Computed values

Crystal & Space group & Theory & Result \\
\hline
K3U2NpO9 & No. 164 & r²SCAN+U & K 3p orbital occupancy per atom 6.0; centroid of the occupied K 3p PDOS (E_VBM = 0) -12.92 eV; U 6d orbital occupancy per atom 1.6; centroid of the occupied U 6d PDOS (E_VBM = 0) -3.86 eV; U 5f orbital occupancy per atom 2.6; centroid of the occupied U 5f PDOS (E_VBM = 0) -1.62 eV \\
Sc20O19 & No. 87 & DFT (r2SCAN) & Sc 3d orbital occupancy per atom 1.7; scandium 3d band centre (filled states only, Fermi level at zero) -3.71 eV; O 2p orbital occupancy per atom 5.0; oxygen 2p band centre (filled states only, Fermi level at zero) -7.35 eV \\
Zr4AlSn & I422 & DFT (r2SCAN) & Sn 5p orbital occupancy per atom 3.0; tin 5p band centre (filled states only, Fermi level at zero) -2.72 eV \\
KLiBaH4 & No. 63 & DFT (r2SCAN) & K 3p orbital occupancy per atom 6.0; centroid of the occupied K 3p PDOS (E_VBM = 0) -13.05 eV; Ba 5p orbital occupancy per atom 6.0; centroid of the occupied Ba 5p PDOS (E_VBM = 0) -11.93 eV; H 1s orbital occupancy per atom 1.6; centroid of the occupied H 1s PDOS (E_VBM = 0) -1.29 eV \\
LaRu2As2 & No. 139 & DFT (r2SCAN) & La 5d orbital occupancy per atom 2.1; lanthanum 5d band centre (filled states only, Fermi level at zero) -2.89 eV; La 4f orbital occupancy per atom 0.2; lanthanum 4f band centre (filled states only, Fermi level at zero) -1.83 eV; Ru 4d orbital occupancy per atom 7.4; ruthenium 4d band centre (filled states only, Fermi level at zero) -2.71 eV \\
Y2WCoSi2C & No. 8 & DFT (r2SCAN) & Y 4d orbital occupancy per atom 2.1; W 5d orbital occupancy per atom 5.1; tungsten 5d band centre (filled states only, Fermi level at zero) -3.00 eV; Co 3d orbital occupancy per atom 7.9; cobalt 3d band centre (filled states only, Fermi level at zero) -2.14 eV; Si 3p orbital occupancy per atom 3.0 \\
K2Co3(P2O7)2·2H2O & No. 14 & r²SCAN+U & K 3p orbital occupancy per atom 6.0; centroid of the occupied K 3p PDOS (E_VBM = 0) -11.96 eV; Co 3d orbital occupancy per atom 7.2; centroid of the occupied Co 3d PDOS (E_VBM = 0) -2.26 eV; H 1s orbital occupancy per atom 0.4; centroid of the occupied H 1s PDOS (E_VBM = 0) -7.66 eV \\
Sc2ZrGaC & No. 123 & DFT (r2SCAN) & Sc 3d orbital occupancy per atom 1.8; scandium 3d band centre (filled states only, Fermi level at zero) -2.22 eV; Zr 4d orbital occupancy per atom 2.9; zirconium 4d band centre (filled states only, Fermi level at zero) -2.34 eV; Ga 4s orbital occupancy per atom 1.2; gallium 4s band centre (filled states only, Fermi level at zero) -6.50 eV \\
Ti4PdBi & No. 12 & DFT (r2SCAN) & Ti 3d orbital occupancy per atom 2.9; titanium 3d band centre (filled states only, Fermi level at zero) -1.44 eV; Pd 4d orbital occupancy per atom 9.2; palladium 4d band centre (filled states only, Fermi level at zero) -3.78 eV; Bi 6s orbital occupancy per atom 1.7; bismuth 6s band centre (filled states only, Fermi level at zero) -11.97 eV \\
LaAgSe2 & No. 14 & r²SCAN+rVV10 & Ag 4d orbital occupancy per atom 9.8; centroid of the occupied Ag 4d PDOS (E_VBM = 0) -3.99 eV; La 5d orbital occupancy per atom 1.8; La 4f orbital occupancy per atom 0.2; centroid of the occupied La 4f PDOS (E_VBM = 0) -1.44 eV; Se 4p orbital occupancy per atom 4.7 \\
Na2Tl3GaBr6 & C2/m & r²SCAN+rVV10 & Tl 6s orbital occupancy per atom 1.9; centroid of the occupied Tl 6s PDOS (E_VBM = 0) -4.29 eV; Tl 6p orbital occupancy per atom 0.8; Ga 4s orbital occupancy per atom 1.9; centroid of the occupied Ga 4s PDOS (E_VBM = 0) -3.18 eV; Ga 4p orbital occupancy per atom 0.9 \\
Ba2CePaS6 & P21/c & r²SCAN+rVV10 & Pa 5f orbital occupancy per atom 1.6; centroid of the occupied Pa 5f PDOS (E_VBM = 0) -2.79 eV; S 3p orbital occupancy per atom 4.8; centroid of the occupied S 3p PDOS (E_VBM = 0) -3.20 eV \\